DFT results

the aqueous cleavage of the Si-N bond of SiF3-NHSi(OH)3 (a cluster model of silicon nitride) by water (helped by H3PO4) (3 further explicit waters, etchant at 1 mol/L, an alternative to the lowest path found, associative path) was studied in r2SCAN-D4/SMD//B3LYP-D4 (remark: this method missed its lab check; ωB97M-V's Si-N barriers are far below those from measured etch rates), where its largest free energy barrier at 25 °C measured from the reactants or any preceding minimum equals 54.5 kJ mol⁻¹.
the aqueous cleavage of the Hf-O bond of Hf(OH)3-OHf(OH)3 (a cluster model of HfO2) by acid hydrolysis with H3O⁺ (6 further explicit waters, etchant at 1 mol/L, hydrolysis) was studied in PBE0-D3(BJ)/SMD//B3LYP-D4 (remark: this method missed its lab check; the metal has fewer neighbors than in many solids, so may react far more easily than its film; the metal may hold too few waters; ωB97M-V's barriers on metals are below measured ones; forms with a further bridge, which can be much lower, were left out), where its largest free energy barrier at 25 °C measured from the reactants or any preceding minimum equals 63.7 kJ mol⁻¹ and its log10 of the pseudo-first-order Eyring rate constant per bond in s⁻¹ at 25 °C and 1 mol/L etchant equals 1.6.
Within LC-ωPBE-D3(BJ)/SMD//B3LYP-D4, the water-induced splitting of the Si–N linkage of SiF₃-N(SiH₃)₂ (a molecular model of silicon nitride) in aqueous media (+2 explicit H2O, pure H2O, associative, not the lowest path found) (remark: this method missed its lab check; ωB97M-V's Si-N barriers are far below those from measured etch rates) is found to have a largest free energy barrier at 25 °C measured from the reactants or any preceding minimum of 47.8 kJ mol⁻¹.
H₃PO₄-mediated scission of the B–N bond in B(NH₂)₂–NHB(NH₂)₂ in water (boron nitride cluster model) (associative attack at 1 molar etchant, with 3 more water molecules included explicitly) was studied in ωB97M-V/C-PCM//B3LYP-D4 (remark: this method missed its lab check; probably overstates the barrier, as another protonated group would leave first), where its largest free energy barrier at 25 °C measured from the reactants or any preceding minimum equals 31.8 kJ mol⁻¹ and its log10 of the pseudo-first-order Eyring rate constant per bond in s⁻¹ at 25 °C and 1 mol/L etchant equals 7.2.